Within PET-OMAD-S (machine-learned potential), HfZr2N3 (space group Immm, No. 71) is found to have a shear modulus (Hill average) of 140.1 GPa, a Young's modulus (Hill average) of 354.2 GPa, a highest zone-centre vibration of the computed cell of 530.8 cm⁻¹, an energy of mixing from HfN and ZrN in the Fm-3m structure of -7.227 meV/atom, a Poisson's ratio (Hill average) of 0.264 and a longitudinal speed of sound in a polycrystal of 6.754 km/s. Within PET-OMAD-S (machine-learned potential), Ag3AuHg4Te4I4 (space group Pm) is found to have a shear modulus (Hill average) of 7.22 GPa, a Young's modulus (Hill average) of 19.12 GPa and a highest zone-centre vibration of the computed cell of 190.5 cm⁻¹.